DFT results

[HSE] LiErS2 in R-3m (remark: 4f levels left out): theoretical band gap = 2.92 eV
[r²SCAN] PdPt₄Si in I4/mcm, (001) facet: surface energy = 1.36 J/m2
[r2SCAN+rVV10] tetragonal LaBiOS₂: magnetic moment = 0.00 μB/atom
[our DFT code (PBEsol)] ZrO2: monoclinic ZrO2 with 1 C and 1 Y added, and 1 Zr removed, in charge state −1, structure 4186ea: energy relative to the starting structure = 0.48 eV
[r²SCAN] Ni₄GeP in P2₁/m: theoretical band gap = 0.00 eV
[our DFT code (PBEsol)] Si: silicon with 4 Si added, in charge state +2, structure 381408: energy relative to the starting structure = 0.60 eV
[VASP (PBE-D3)] AlPO₄ of zeolite framework type ATO at a temperature of 345 K and a pressure of 1 bar, Xe/Kr mixture with 20% Xe, desorption pressure 0.02 bar: cyclic working capacity = 0.505 mmol/g
[r²SCAN] L10 iron palladium: theoretical density = 9.84 g/cc, decomposition energy (negative if stable) = 3 meV per atom, atomization energy per atom = 4.50 eV/atom, N(EF) = 0.61 per eV per atom
[HSE06, with the vacuum from r2SCAN+rVV10] BeAl₃As₃I₂ in C222₁, (010) facet: ionization energy (HSE06) = 5.52 eV, E_vac − E_CBM (HSE06, most stable face) = 3.01 eV
[GGA-PBE] TaTc in Pm-3m, (100) facet: surface energy = 3.11 J/m2
[r²SCAN] InAlTeO₆ in P312: formation enthalpy = -1.97 eV/atom
[r²SCAN] Li₃AgTe₂ in I-42d: atomic volume = 23.4 Å³/atom
[HSE (25% exact exchange in Si, 33% in Ge) defect energies with mass action] SiGe grown at 400 °C with 41% Ge and Ga doping of 10^20 cm⁻³ (remark: an upper limit): log₁₀ of the charge carried by compensating defects in e per cm³ = 12
[PBE hop and exchange barriers with kinetic Monte Carlo] homoepitaxial Cu(100) film grown at 355 K and 0.3 ML/s: atoms embedded in the seed layer by exchange = 0.0 %
[an optimally tuned hybrid (PBE-based, with a spin-orbit correction)] Y2CF2 in P-3m1: theoretical lowest direct band gap minus fundamental band gap from the optimally tuned hybrid = 0.17 eV
[G0W0 from r2SCAN] InAlO₃ in P6₃/mmc, start: r²SCAN: smallest direct quasiparticle gap from G0W0 on top of r2SCAN = 5.17 eV, energy of the minimum direct gap above Eg in r²SCAN-based G₀W₀ = 0.42 eV